Task: estimate the harmonic transition-state theory on optB88-vdW//rev-vdW-DF2 result for BHCl(ads) → BH(ads) + Cl(ads) on the Co(0001) surface (remark: the same calculation in rev-vdW-DF2 missed its lab check on barriers).
Answer: log10 of the forward rate constant in s⁻¹ (200 °C) 7.8, log10 of the forward rate constant in s⁻¹ (300 °C) 8.6, log10 of the forward rate constant in s⁻¹ (400 °C) 9.2 and log10 of the backward rate constant in s⁻¹ (300 °C, per site at unit coverages) 6.2

Task: estimate the ωB97X-D3(BJ) result for gaseous RhCp(CO)2 (name: dicarbonyl(cyclopentadienyl)rhodium).
Answer: Hirshfeld charge on the Rh atom 0.21 e, Hirshfeld charge on the cyclopentadienyl ligand -0.08 e and Hirshfeld charge on each carbonyl ligand -0.07 e

Q: What does DFT (r2SCAN) give for an O atom (bonded to 3 Ga; 3.78 Å from the defect) at interstitial H (charge -1; as H on metal; nearest metals Ga at 1.6 Å, Ga at 2.8 Å, Ga at 2.9 Å, Ga at 3.0 Å and Ga at 3.2 Å) in amorphous-phase Ga2O3 (remark: such values missed their lab check; a learned potential made the glass; usually not the lowest form at this charge)?
A: The quadrupole coupling C_Q of ¹⁷O is 7.25 MHz and the field-gradient asymmetry η is 0.26.

Q: What does optB88-vdW//rev-vdW-DF2 give for the dissociation step *CHC → *CH + *C on the (110) facet of IrAl terminated by both Al and Ir (remark: not checked against measurements)?
A: The reaction energy (each species adsorbed separately) is 1.03 eV.

Task: estimate the r2SCAN-D4//ωB97X-D3(BJ) result for the homogeneous gas reaction WO2Cl2 + HCHO → W(HCOO)(OH)Cl2 (addition route) (remark: not checked against measurements; strong spin-orbit coupling is left out).
Answer: reaction enthalpy at 298 K 55.2 kJ/mol

Q: What does transition-state theory on r2SCAN+rVV10 give for H2O adsorbed on a full inhibitor layer of chlorotrimethylsilane (bound by SiMe3Cl → SiC3H9* + Cl*; 2.0 per nm²) on clean W(110) surface (1.48 nm² supercell) (remark: this method missed its lab check on layers' densities and losses; includes a rearrangement of the surface)?
A: The Arrhenius activation energy of molecular desorption (250 °C) is 0.52 eV, the log10 of the prefactor of molecular desorption in s⁻¹ (250 °C) is 16.0, the log10 of the rate constant of molecular desorption in s⁻¹ (150 °C) is 9.9, the log10 of the rate constant of molecular desorption in s⁻¹ (250 °C) is 11.1, the log10 of the rate constant of molecular desorption in s⁻¹ (350 °C) is 11.8 and the log10 of the rate constant of molecular desorption in s⁻¹ (450 °C) is 12.4.

Q: What does ωB97M-V//ωB97X-D3(BJ) give for dissociative electron attachment to gas-phase TeCl(NH2) yielding Cl⁻ and Te(NH2) (remark: not checked against measurements)?
A: The thermochemical threshold energy at 0 K is -0.84 eV.

Task: estimate the r2SCAN+rVV10 on rescaled r2SCAN geometries result for vacancy-trapped chlorine in Ir [Fm-3m] (equilibrium vacancies, 1 bar Cl2, compound formation excluded) (remark: not checked against measurements).
Answer: log10 of the solubility in Cl atoms per host atom (100 °C) -61.7, log10 of the solubility in Cl atoms per host atom (400 °C) -35.7 and log10 of the solubility in Cl atoms per host atom (800 °C) -23.6